{"formula": "ScPd2Zn3", "sg": "P6/mmm", "xc": "DFT (r2SCAN)", "resistivity times mean free path along worst axis [×10⁻¹⁶ Ω m²]": 11.1}
{"formula": "Al₂Au₄Sc₃", "sg": "C2/m", "xc": "DFT (r2SCAN)", "resistivity times mean free path along worst axis [×10⁻¹⁶ Ω m²]": 25.3}
{"formula": "HfPtZr₂", "sg": "Imm2", "xc": "DFT (r2SCAN)", "resistivity times mean free path along worst axis [×10⁻¹⁶ Ω m²]": 21.1}
{"formula": "Ag₂GaSr₆", "sg": "Fmmm", "xc": "DFT (r2SCAN)", "resistivity times mean free path along worst axis [×10⁻¹⁶ Ω m²]": 47.4}
{"formula": "CuGe₄La₂Rh₃", "sg": "P4̄m2", "xc": "DFT (r2SCAN)", "resistivity times mean free path along worst axis [×10⁻¹⁶ Ω m²]": 34.2}
{"formula": "Y2Ag2Ga3", "sg": "Cmcm", "xc": "DFT (r2SCAN)", "resistivity times mean free path along worst axis [×10⁻¹⁶ Ω m²]": 25.6}
{"formula": "Ga₃Mg₃Pt", "sg": "C2/m", "xc": "DFT (r2SCAN)", "resistivity times mean free path along worst axis [×10⁻¹⁶ Ω m²]": 28.1}
{"formula": "In₂Mg₆Sr", "sg": "P4/mmm", "xc": "DFT (r2SCAN)", "resistivity times mean free path along worst axis [×10⁻¹⁶ Ω m²]": 15.9}